First-principles data

Calculations on cubic Hf3Ge (Pm-3n, No. 223) with DFT-PBE yield a density of 12.50 g/cm³, a mean distance to the nearest neighbour of 2.803 Å, a lattice constant a of 5.446 Å and a mean distance from the Hf site to its 14 nearest neighbours of 3.164 Å. Calculations on fluorite-type PtGa2 (Fm-3m, No. 225) with DFT-PBE yield a density of 10.24 g/cm³, a mean distance to the nearest neighbour of 2.602 Å, a lattice constant a of 6.009 Å and a mean distance from the Ga site to its 4 nearest neighbours of 2.602 Å. Experimentally, it has a = 5.92 Å (fluorite, 298 K). With DFT-PBE, we obtain for cubic CsRbSnBr6 (F-43m, No. 216) a density of 3.940 g/cm³, a mean distance to the nearest neighbour of 2.940 Å, a lattice constant a of 11.12 Å and a mean distance from the Br site to its first shell of neighbours of 2.656 Å. Calculations on cubic SrTiO3 (under biaxial strain of +1.5% in the (001) plane) with DFT-PBEsol yield a density of 5.044 g/cm³, a mean distance to the nearest neighbour of 2.116 Å, a shortest distance from Sr to its first shell of neighbours of 2.764 Å, a longest distance from Sr to its first shell of neighbours of 2.796 Å and a strain normal to the (001) plane of -0.844 %. As measured, unstrained SrTiO3 (tausonite, cubic perovskite, Pm-3m) has a density of 5.12 g/cm³. With DFT-PBEsol, we obtain for hexagonal SiC (P-6m2, No. 187) a density of 3.728 g/cm³, a mean distance to the nearest neighbour of 2.080 Å, a lattice constant a of 2.835 Å, a lattice constant c of 2.566 Å and a shortest distance from Si to another atom of 2.080 Å. In experiments on SiC (hexagonal, P63mc), the density is 3211 kg/m³ (298 K). Calculations on rhombohedral GeGa2Se2Te2 (R-3m, No. 166) with rVV10 yield a density of 5.761 g/cm³, a mean distance to the nearest neighbour of 2.737 Å, a lattice constant a of 3.941 Å, a lattice constant c of 40.20 Å and a mean distance from the Ga site to its 3 nearest neighbours of 2.743 Å. With DFT-PBE, we obtain for cubic V6GeSi (Pm-3, No. 200) (uniaxially strained by +1% along [001]) a density of 6.345 g/cm³, a mean distance to the nearest neighbour of 2.391 Å, a shortest distance from V to its first shell of neighbours of 2.275 Å, a longest distance from V to its first shell of neighbours of 2.924 Å and a mean transverse strain of -0.335 %. With DFT-PBE, we obtain for YPdAlO4 (I4mm) a density of 5.311 g/cm³, a mean distance to the nearest neighbour of 2.013 Å, a lattice constant a of 3.858 Å, a lattice constant c of 12.03 Å and a mean distance from the Al site to its 4 nearest neighbours of 1.941 Å. Calculations on MnGa (Pm-3m) with DFT-PBE (remark: not the ground state) yield a density of 7.279 g/cm³, a mean distance to the nearest neighbour of 2.643 Å, a lattice constant a of 3.052 Å and a mean distance from the Ga site to its 8 nearest neighbours of 2.643 Å. With DFT-PBEsol, we obtain for hexagonal NaO (P-62m, No. 189) a density of 2.629 g/cm³, a mean distance to the nearest neighbour of 1.940 Å, a lattice constant a of 6.201 Å, a lattice constant c of 4.437 Å and a mean distance from the Na site to its 6 nearest neighbours of 2.380 Å. When NaO (P-62m) is measured, the density is 2.55 g/cm³ (293 K) and a = 6.22, c = 4.47 Å (hexagonal). Calculations on orthorhombic WCo7 (Pmm2, No. 25) with DFT-PBE yield a density of 10.84 g/cm³, a mean distance to the nearest neighbour of 2.473 Å, a lattice constant a of 2.582 Å, a lattice constant b of 4.063 Å, a lattice constant c of 8.709 Å and a mean distance from the W site to its 12 nearest neighbours of 2.570 Å. Calculations on spinel MgCr2O4 with DFT-PBEsol (remark: not the ground state) yield a density of 4.420 g/cm³, a mean distance to the nearest neighbour of 1.979 Å, a lattice constant a of 8.330 Å and a mean distance from the Mg site to its 4 nearest neighbours of 1.976 Å. As measured, it has a density of 4.2 g/cm³ (magnesiochromite, specific gravity of mineral) and a = 8.333 Å (picrochromite, spinel, 299 K, X-ray diffraction). Calculations on trigonal PtS2 (P-3m1, No. 164) with PBE+D3(BJ) yield a density of 8.311 g/cm³, a mean distance to the nearest neighbour of 2.395 Å, a lattice constant a of 3.584 Å, a lattice constant c of 4.656 Å and a mean distance from the S site to its 3 nearest neighbours of 2.395 Å. In experiments on it, the density is 7.66 g/cm³ (hexagonal, powder) and a = 3.542, c = 5.043 Å (CdI2 type, single crystal). Calculations on tetragonal SnCdO2 (P4mm, No. 99) with r2SCAN+rVV10 yield a density of 6.589 g/cm³, a mean distance to the nearest neighbour of 2.178 Å, a lattice constant a of 3.872 Å, a lattice constant c of 4.423 Å and a mean distance from the Cd site to its 4 nearest neighbours of 2.221 Å. With DFT (LDA), we obtain for GaS (I4/mcm) a density of 4.390 g/cm³, a mean distance to the nearest neighbour of 2.447 Å, a lattice constant a of 7.227 Å, a lattice constant c of 5.896 Å and a mean distance from the Ga site to its first shell of neighbours of 2.998 Å. When GaS (hexagonal, P63/mmc) is measured, the density is 3.8 g/cm³ (298 K). With DFT-PBEsol, we obtain for monoclinic AuZn2SbO4 (P2/m, No. 10) a density of 7.747 g/cm³, a mean distance to the nearest neighbour of 2.054 Å, a lattice constant a of 4.411 Å, a lattice constant b of 5.637 Å, a lattice constant c of 4.441 Å and a β of the conventional cell of 94.74 °. Calculations on tetragonal BaSrZr2O6 (P4/mmm, No. 123) (P4/mmm site ordering, fraction of unlike pairs = 33%) with DFT-PBE (remark: doubtful: the cells may differ in a second way, such as a distortion that only some of them made, so their differences needn't come from the stated change) yield a density of 5.621 g/cm³ and a mean distance to the nearest neighbour of 2.267 Å. With DFT (r2SCAN), we obtain for CsCl-type AgZn (under biaxial strain of -2.25% in the (001) plane) a density of 9.309 g/cm³, a mean distance to the nearest neighbour of 2.720 Å, a shortest distance from Ag to its first shell of neighbours of 2.720 Å, a longest distance from Ag to its first shell of neighbours of 2.720 Å and a strain normal to the (001) plane of 4.022 %. Calculations on trigonal Hf2Si4C3Ge3 (P3m1, No. 156) with DFT-PBEsol yield a density of 5.789 g/cm³, a mean distance to the nearest neighbour of 2.133 Å, a lattice constant a of 3.719 Å, a lattice constant c of 17.32 Å and a mean distance from the Hf site to its first shell of neighbours of 2.152 Å. With DFT-PBE, we obtain for tetragonal TaZrC2 (P4/mmm, No. 123) a density of 10.24 g/cm³, a mean distance to the nearest neighbour of 2.281 Å, a lattice constant a of 3.245 Å, a lattice constant c of 4.562 Å and a mean distance from the Zr site to its 6 nearest neighbours of 2.290 Å. Calculations on rhombohedral Hf4WC5 (R-3m, No. 166) with DFT-PBEsol yield a density of 13.55 g/cm³, a mean distance to the nearest neighbour of 2.259 Å, a lattice constant a of 3.212 Å, a lattice constant c of 39.41 Å and a mean distance from the Hf site to its 6 nearest neighbours of 2.290 Å. With DFT-PBEsol, we obtain for monoclinic IrCu5 (C2/m, No. 12) a density of 11.84 g/cm³, a mean distance to the nearest neighbour of 2.518 Å, a lattice constant a of 13.24 Å, a lattice constant b of 2.580 Å, a lattice constant c of 4.425 Å and a β of the conventional cell of 108.9 °. Calculations on rhombohedral NiCu (R-3m, No. 166) with DFT-PBE yield a density of 8.915 g/cm³, a mean distance to the nearest neighbour of 2.498 Å, a lattice constant a of 2.522 Å, a lattice constant c of 24.80 Å and a mean distance from the Ni site to its 12 nearest neighbours of 2.513 Å. Calculations on RuIr3Si8 (C2/m) with DFT-PBE yield a density of 8.045 g/cm³, a mean distance to the nearest neighbour of 2.461 Å, a lattice constant a of 13.41 Å, a lattice constant b of 4.026 Å, a lattice constant c of 7.004 Å and a β of the conventional cell of 99.84 °.